Vanadium replacing Si neighboring a vacant Si site in 4H-SiC (4H polytype, charge -2, spin 1/2, on the hexagonal site of Si and the quasi-cubic site of Si, about C1 symmetry, nucleus: C with 3 Si at 1.82 to 1.83 Å, with the most spin) was studied in r2SCAN on HSE06 geometries (remark: the ground state is unsure; in a test radical the isotropic part was over 25% off the all-electron value), where its isotropic ¹³C hyperfine coupling a equals 155 MHz and its axial ¹³C hyperfine coupling b (A∥ = a + 2b) equals 54.3 MHz.
A substitutional N impurity neighboring a vacancy (N_C–Va_C) in C (Fd-3m) (charge 0, spin 1/2, about Cs symmetry, nucleus: C with 3 C at 1.49 to 1.51 Å, with the most spin, mean of 2 alike) was studied in HSE06 (remark: may be spin-contaminated), where its isotropic ¹³C hyperfine coupling a equals 219 MHz, its axial ¹³C hyperfine coupling b (A∥ = a + 2b) equals 66.7 MHz, its net spin on the atom (in its Voronoi cell) equals 0.635 electrons, its net s spin on the atom (in its PAW sphere) equals 0.042 electrons and its net p spin on the atom (in its PAW sphere) equals 0.369 electrons.